{"formula": "the second transition state in the aqueous cleavage of the In-O bond of In(OH)2(H2O)-OSn(OH)3 (a cluster model of an oxide of In, Ga, Zn or Sn, such as IGZO or ITO) by HF with H3O⁺", "case": "3 further explicit waters, etchant at 1 mol/L, its parts already together, a path on which the metal first binds the new group; at this point: In-O breaks", "xc": "B3LYP-D4/C-PCM", "In-O distance (bond to the leaving group) [Å]": 2.845}